* InGaZnO₄ (amorphous), O atom (bonded to 1 Ga and 2 Zn; 3.90 Å from the defect) at an O vacancy holding one H (charge -1; as H on metal; the missing O was bonded to 3 In and 1 Zn; nearest metals Zn at 1.6 Å, In at 1.9 Å, In at 2.4 Å, In at 2.4 Å and Ga at 3.5 Å): DFT (r2SCAN) (remark: such values missed their lab check; a learned potential made the glass; metals trap two of the electrons, and in HSE06 such forms are almost never as stable as charge +1) C_Q(¹⁷O) 5.83 MHz, asymmetry η_Q of the quadrupole coupling tensor 0.41